crystal; space group; system; functional; surface energy γ [J m⁻²]
Zr3Rh2NiGa3; P-62m; (10-10) surface, 12.3 Å film; PBEsol; 2.19